Computed values

crystal & space group & case & functional & remark & result \\
\hline
BiSnAu & F-43m, no. 216 & - & DFT-PBEsol & without LO-TO splitting & top zone-centre optical mode 95 cm⁻¹ \\
CrMoW & - & thin (100)-oriented layer, about 9 Å thick (on the ordered crystal's own axes), with Fe for the outermost Cr & DFT-PBEsol & - & avg. NN distance r_NN 2.507 angstrom; thickness between the outermost atoms 7.528 angstrom; nearest-neighbour distance from a substitution site to the rest of the slab 2.379 angstrom \\
LaYCo2 & Amm2 & (010) surface, 10.0 Å film & hybrid DFT (HSE06) & - & E_vac − E_F 3.05 eV \\
TiHfP & P31m, no. 157 & neutral P vacancy defect (Vac_P) (next to 3 Hf and 6 Ti), 27-atom cell, from the pure elements & rev-vdW-DF2 & doubtful: it includes the strain energy of another functional's geometry & energy of formation 4.19 eV \\
CuAl2 & - & thin (010)-oriented layer, about 8 Å thick ({110} on the underlying cubic axes) & rev-vdW-DF2 & - & E_vac − E_F 4.28 eV \\
GaNiY(0 1 0) & Pnma, no. 62 & 8.5 Å film & hybrid DFT (HSE06) & - & E_vac − E_F 3.76 eV \\
Ga2IrRuLa(1 0 0) & I-4m2, no. 119 & 6.5 Å film & DFT-PBEsol & - & E_vac − E_F 4.11 eV \\
Zr2La2O7 pyrochlore & - & Br substituting for O (Br_O) (next to 4 La), 1 in 28 & HSEsol & - & theoretical width of the largest electronic gap close to E_F 4.143 eV; theoretical occupied-unoccupied gap 1.119 eV; net magnetic moment of the simulation cell (spin only) 1 μB; maximum spin magnetic moment on a single atom 0.078 μB \\